Calculated properties

At the r2SCAN+rVV10 level, w-Al0.870La0.130N with a 180° domain wall on (10-10) (IDB* (zigzag) domain wall, one random supercell of 216 sites, no configurational averaging) shows a mean bond length of Al (inside a domain) of 1.920 Å, a mean bond length of La (inside a domain) of 2.358 Å, a mean bond length of Al (at the wall) of 1.909 Å and a mean bond length of La (at the wall) of 2.369 Å.
At the ωB97M-V//ωB97X-D3(BJ) level, the splitting of a free (CF3)2CHOH molecule into neutral CF3CH(CF2)OH and F fragments (parent molecule: hexafluoroisopropanol) (remark: not checked against measurements) shows a bond dissociation energy at 0 K of 5.36 eV.
At the PBEsol (partly with r2SCAN force constants) + T-matrix and Boltzmann transport level, magnesium in an interstitial position (Mg_i) in zincblende indium phosphide (q = +2, defect density 1×10²⁰ cm⁻³, without phonon-carrier scattering) (remark: the same calculation in r2SCAN missed its lab check on dopants that give free carriers; the defect's scattering is probably a little low) shows a lattice thermal conductivity at 300 K (free paths limited by boundaries to 20 nm) of 3.27 W/(m K), a lattice thermal conductivity at 300 K (free paths limited by boundaries to 100 nm) of 7.01 W/(m K) and a lattice thermal conductivity at 300 K (free paths limited by boundaries to 1000 nm) of 15.0 W/(m K).
According to harmonic transition-state theory on RPBE//rev-vdW-DF2, the reaction Cu(P(CH3)3)(acac)* + H* → Cu(P(CH3)3)* + Hacac* on Al-terminated θ-CuAl2(001) (Hacac: acetylacetone (enol), acac: acetylacetonate) (remark: the barrier may be far too high, as the path may not begin at the reactant's lowest pose; probably too high; only an estimate, as no saddle converged) has a log10 of the backward rate constant in s⁻¹ (300 °C, per site at unit coverages) of 3.5.
According to scalar-relativistic r2SCAN, an isolated pair of neutral Li and Re atoms (lowest electronic state found) has a highest occupied orbital energy (0.125 Å apart) of -5.69 eV, a highest occupied orbital energy (0.15 Å apart) of -5.49 eV, a highest occupied orbital energy (0.2 Å apart) of -5.19 eV, a highest occupied orbital energy (0.25 Å apart) of -4.97 eV, a highest occupied orbital energy (0.3 Å apart) of -6.20 eV and a highest occupied orbital energy (0.35 Å apart) of -6.29 eV.
At the PBEsol level, N-for-O substitution in the TiN(001)/a-HfO2/TiN(001) stack (N = 8.6×10¹³ cm⁻², 2.4 Å from the electrode's outermost plane at interface 1, site with 2 Hf and 1 Ti bonds) (remark: one site in one model; includes another atom's leaving its site; includes a wider rearrangement of the stack; not checked against measurements) shows a formation energy at the electrode's Fermi level (against N2 molecules and O2 molecules) of 1.71 eV.
According to rev-vdW-DF2, an ordered monolayer of the thiol C11H24S (R-SH → RS* + ½ H2, R = undecyl) on bare Au(111) (remark: not checked against measurements; without the metal adatoms that real thiolates bind; without the herringbone reconstruction; a small difference, which magnifies errors) has a reaction energy per added molecule (on going from 3.92 to 4.58 per nm², negative if favourable) of -1.5 eV and a reaction energy per added molecule (on going from 4.58 to 5.49 per nm², negative if favourable) of -0.5 eV.
According to HSE06 on r2SCAN geometries, an H atom (of a hydroxyl; nearest O at 0.965 and 2.89 Å; its O has In at 2.13 Å (which has 5 O), In at 2.14 Å (6 O)) at interstitial H (charge +1; as a hydroxyl; nearest metals In at 2.6 Å, In at 2.7 Å, Zn at 3.0 Å, Zn at 3.6 Å and Zn at 3.8 Å) in underdense amorphous InGaZnO4 of density 4.75 g/cm³ (remark: such values missed their lab check, which had only other elements; a learned potential made the glass) has a quadrupole coupling C_Q of ²H of 0.309 MHz and a field-gradient asymmetry η of 0.06.
At the r2SCAN+rVV10 level, the ligand transfer F* + Hhfac → hfac* + HF, which hands hfac to a top Al atom (originally bonded to 5 F) on non-crystalline AlF3 (A = 1.39 nm² per surface cell) (remark: not checked against measurements; one site of one small amorphous model; the product has a lower form) shows a reaction energy (from the separated reactants to the separated products) of 0.33 eV and a desorption energy of the gaseous product of 0.52 eV.
According to r2SCAN, the (0001) I3 (T2) stacking fault in SiC (silicon carbide) (P63mc, #186) (remark: not checked against measurements) has a fault energy of -58.8 mJ/m² and a fault energy before relaxation of -56.5 mJ/m².
At the RPBE//rev-vdW-DF2 level, adsorbed CH3NCH2 on the Si-terminated (011) facet of IrSi (axes chosen so that b < a < c) (remark: the same calculation in rev-vdW-DF2 missed its lab check) shows an adsorption energy (negative if bound) of -0.85 eV and a formation energy (against CH4(g), NH3(g) and H2(g)) of 2.47 eV.
According to RPBE//rev-vdW-DF2, the (211) surface of VAl3 (I4/mmm) (outer planes as cut: V/Al/Al/Al at depths of 0.0/0.4/0.8/1.2 Å, axes: 3.8 × 3.8 × 8.3 Å) (remark: not checked against measurements) has a work function of 3.81 eV.
At the ωB97M-V//ωB97X-D3(BJ) level, the gas-phase dissociation Hf(NMe2)2(NEtMe)⁺ → Hf(NMe2)2 + NEtMe⁺ (rearranged) (remark: not checked against measurements) shows a dissociation energy at 0 K of 3.61 eV.
According to rev-vdW-DF2 + harmonic transition-state theory, outward nitrogen transport at the (110)-oriented tantalum surface (from the preferred subsurface site in the top 2.15 Å to the preferred adsorption site, at 1.6 N atoms per nm²) has a log10 of the rate constant in s⁻¹ (200 °C) of 4.5, a log10 of the rate constant in s⁻¹ (300 °C) of 6.0 and a log10 of the rate constant in s⁻¹ (400 °C) of 7.0.
According to harmonic transition-state theory on rev-vdW-DF2, the reaction CH3CH2C* → CH3CHC* + H* on Ir(111) (remark: this method missed its lab check on barriers) has a log10 of the forward rate constant in s⁻¹ (200 °C) of 5.6, a log10 of the forward rate constant in s⁻¹ (300 °C) of 6.9, a log10 of the forward rate constant in s⁻¹ (400 °C) of 7.8 and a log10 of the backward rate constant in s⁻¹ (300 °C, per site at unit coverages) of 6.7.
According to r2SCAN+rVV10, single Cs atom on freestanding pristine monolayer 1H-MoS2 (remark: not checked against measurements) has a barrier to pass through the sheet from where it lands of 14.05 eV.
At the ωB97M-V//r2SCAN+rVV10 level, the reaction AlBr2* + F* + HBr(g) → AlBr3* + HF(g) at a top Al atom (originally bonded to 3 O and 3 F) on fluorinated α-Al2O3(0001) with 15.3 F/nm² (A = 1.37 nm² per surface cell) (remark: not checked against measurements; a state may be metastable) shows a reaction energy of the ligand's uptake of 1.24 eV.
According to DD-RSH-CAM, interstitial F in α-Ga2O3 (R-3c) has a distance from the F atom to its nearest neighbour, Ga (charge +3) of 1.88 Å, a distance from the F atom to its nearest neighbour, Ga (charge +1) of 1.88 Å and a distance from the F atom to its nearest neighbour, Ga (charge -1) of 1.87 Å.
According to rev-vdW-DF2//r2SCAN+rVV10, the reaction PH3(g) → PH2* + H* (dissociative adsorption) at the two atoms of one dimer (bare Ge and bare Ge) on adsorbate-free Ge(001)-(2×1) strained biaxially by −1.5% in the surface plane (lateral cell area of 2.48 nm²) (remark: not checked against measurements) has an adsorption energy before reaction (negative if bound) of -0.83 eV and a reaction energy (from the separated reactants to the product) of -1.18 eV.
At the r2SCAN level, zinc in an interstitial position (Zn_i) in WO3 (tungsten trioxide) (P21/c, #14) shows a distance from the Zn atom to its nearest neighbour, O (charge +2) of 2.05 Å.
According to optB88-vdW//rev-vdW-DF2, *CH3I → *CH3 + *I over Cu(111) (remark: the same calculation in rev-vdW-DF2 missed its lab check) has an activation barrier from the adsorbed reactant of 0.62 eV and an energy of the transition state relative to the gas-phase reactant of 0.01 eV.
At the rev-vdW-DF2 level, the reaction CHOH(a) → HCO(a) + H(a) on δ-Ni2Si(100), Ni termination, b < a < c axis convention (remark: not checked against measurements) shows a reaction energy (each species adsorbed separately) of -0.46 eV.
At the ωB97M-V//ωB97X-D3(BJ) level, the gas-phase dissociative electron attachment e⁻ + GaEt2Cl → GaEtCl + C2H5⁻ (remark: not checked against measurements) shows a thermochemical threshold energy at 0 K of 3.18 eV.
According to RPBE//r2SCAN+rVV10, the reaction Hf* + 4 F* + Zn(C2H5)2(g) → Hf vacancy + HfF3(C2H5)(g) + ZnF(C2H5)(g) at a top Hf atom (originally bonded to already come out onto the surface, 6.3 Å from its site, and has 6 F) on fluorinated monoclinic HfO2(-111), with 18.3 F per nm² (in a rebuilt form of the surface, 1.31 nm² cell) (remark: r2SCAN+rVV10 missed its lab check on which materials etch; the surface has many rebuilt forms, and lower ones may exist; the surface is metastable, as it has a lower form) has an overall reaction energy per atom removed of 2.07 eV.
According to PBEsol, the band of the antisymmetric N-H stretch of hydrogen-bonded NH2 bonded to two Si (one mode per cell) at the reacting site after the step N-MoF5* + NH3 → N-MoF4(NH2)* + HF (earlier: MoF6 binds at N-H and loses F as HF; one surface proton had also moved) on β-Si3N4(0001) with 6.0 NH2 and 6.0 NH per nm² (1.5 nm² cell) (remark: not checked against measurements; the product may have lower forms) has an infrared intensity (per cell, field normal to the surface) of 150 km/mol.
At the HSE06 level, an O vacancy holding one H in amorphous Ga-Zn oxide (Ga:Zn = 2:1) (sample of 24 electron-trapping sites, Fermi energy at the conduction band edge) (remark: a learned potential made the glass; not checked against measurements) shows a share of sites whose stable charge is +1 of 83 % and a share of sites whose stable charge is -1 of 17 %.
According to rev-vdW-DF2, solid Zn(tmeda)(C8H4F3O2S)2 (C8H4F3O2S has SMILES O=C(C=C([O-])C(F)(F)F)c1cccs1) (molecular solid, space group: P21/c, formula units per primitive cell: 4) (remark: this method missed its lab check on differences between like compounds; probably too high, as the crystal has no thermal expansion or disorder; a very soft mode may overstate the entropy and pressure) has a sublimation entropy at 298 K and 1 bar of 274 J/(mol K).
At the HSE06 on r2SCAN geometries level, an In atom (bonded to 6 O; 2.79 Å from the defect) at interstitial H (charge -1; as a hydroxyl; nearest metals In at 2.6 Å, In at 2.7 Å, In at 2.8 Å, In at 2.9 Å and In at 2.9 Å) in amorphous In2O3 (a-In2O3) (remark: such values missed their lab check, which had only other elements; a learned potential made the glass; it may ionize in a larger cell; metals trap two of the electrons, and in HSE06 such forms are almost never as stable as charge +1; includes a lasting rearrangement of the glass) shows a quadrupole coupling C_Q of ¹¹⁵In of 188 MHz.
According to r2SCAN + dilute-defect thermodynamics, Re vacancy in Re2Al (I4/mmm) (remark: this method missed its lab check on diffusion in compounds) has an effective (Arrhenius) formation energy at 300 °C (stoichiometric crystal) of 2.65 eV, an effective (Arrhenius) formation energy at 300 °C (0.2 at.% excess Al) of 2.18 eV and an effective (Arrhenius) formation energy at 300 °C (0.2 at.% excess Re) of 3.11 eV.
According to PBEsol ΔSCF on r2SCAN+rVV10 geometries, a surface F atom (bonded to Si, and to Al of the adsorbate; 0.5 Å below the adsorbate-free surface's top heavy atom) beside reacted AlMe3 (split into C2H6Al (on F and O) and CH3 (on Si)) on amorphous SiO2 with 4.1 F per nm² (coverage 0.69 per nm²) (remark: its lab check passed, but had no case like this; one small patch, and a learned potential made the glass; the surface is metastable, as it has a lower form; other products may be lower) has a core-level F 1s binding energy (from the vacuum level of the adsorbate-free surface, calibrated to one measured line) of 694.55 eV.
At the r2SCAN+rVV10 level, a wurtzite-phase Al0.67Sc0.33N (0001) layer between two grounded Zr-terminated ZrB2 (0001) contacts (8 cation layers thick, ordered alloy with zigzag minority-cation chains, AlB2-type ZrB2 strained to match the film, abrupt interfaces, single domain) (remark: the same calculation in HSE06 missed its lab check; carriers spilled into the film in r2SCAN+rVV10, so barriers and fields reflect a pinned band edge, not the interface) shows an electron barrier (interface that the polarization points away from) of -0.38 eV, an electron barrier (interface that the polarization points toward) of 1.16 eV, a hole barrier (interface that the polarization points away from) of 3.81 eV and a hole barrier (interface that the polarization points toward) of 2.27 eV.
At the HSE06 (partly with r2SCAN force constants) + T-matrix and Boltzmann transport level, aluminum-site iron (Fe_Al) in w-aluminum nitride (defect density 1e20 cm-3, -1 charge state, 4 unpaired spins, 300 K, BTE-RTA, electron-phonon scattering not included) (remark: the same calculation in r2SCAN missed its lab check on dopants that give free carriers; the defect's scattering is probably a little low; leaves out scattering by the defect's spin or reorientation) shows a phonon frequency (below which 50% of the heat is carried) of 4.3 THz and a phonon mean free path (below which 50% of the heat is carried) of 110 nm.